Simulation summary

crystal & symmetry & case & functional & remark & quadrupole coupling eQVzz/h of ⁶⁷Zn [MHz] & net spin on the atom (in its Voronoi cell) [electrons] \\
\hline
bixbyite In2O3 & Ia-3 & Ga on In's site next to Zn on In's site, charge 0, spin 1/2, on the In site with 6 O at a mean 2.18 Å and the In site with 6 O at a mean 2.19 Å, about C1 symmetry, nucleus: Zn with 5 O at 2.00 to 2.30 Å, part of the defect, 2.66 Å from the atom with the most spin & DD-PBE0 on HSE06 geometries & a lower, rearranged state exists & -17.2 & 0.001 \\
beta-gallium oxide & - & substitutional Zn impurity at the Ga site complexed with a substitutional Fe impurity at the Ga site, charge -1, spin 5/2, on the Ga site with 4 O at a mean 1.84 Å and the Ga site with 6 O at a mean 2.00 Å, about C1 symmetry, nucleus: Zn with 4 O at 1.92 to 1.96 Å, part of the defect, 3.27 Å from the atom with the most spin & DD-PBE0 on HSE06 geometries & - & 8.54 & 0.007 \\